Simulation summary

Q: What does RPBE//rev-vdW-DF2 give for cleavage of nitrogen from surface-bound CH3C(CH3)N, with CH3CCH3 and N both staying adsorbed, on Ni2Al3(10-11) terminated by aluminum (remark: not checked against measurements)?
A: The ΔEr (each adsorbed species calculated separately) is -0.93 eV.

Task: estimate the HSE06-D3(BJ)//r2SCAN+rVV10 with a ωB97M-V cluster correction result for the reaction O-GaEt2* + N2H4 → O-GaEt(NHNH2)* + C2H6 (co-reactant's ligand exchange; following O-H* + GaEt3 → O-GaEt2* + C2H6; the grafted Ga is bonded to one O and one OH of the surface) on α-cristobalite SiO2(101) with 4.9 single silanols per nm² (1.63 nm² cell) (remark: not checked against measurements).
Answer: E(separated products) − E(separated reactants) -0.50 eV, energy change on going from infinitely separated reactants to surface-bound products, before any desorb -0.78 eV and E_des of the gas-phase product 0.28 eV

Task: estimate the rev-vdW-DF2 result for SiH2I2* → SiH2I* + I* on the Si-terminated tetragonal MoSi2(112) surface with 4.0 N(CH3)2/nm² preadsorbed (1.24 nm² cell) (remark: not checked against measurements).
Answer: ΔEr (each adsorbed species calculated separately) -0.76 eV

Q: What does HSE06-D3(BJ)//r2SCAN+rVV10 give for the reaction O-H* + VCl4 → O-VCl3* + HCl (first ligand exchange) on hydroxyl-covered α-Al2O3(0001) surface bearing 15.3 bridging OH groups nm⁻² (1.37 nm² cell) (remark: not checked against measurements)?
A: The energy of the separated products relative to the separated reactants, at the best site found is -1.69 eV.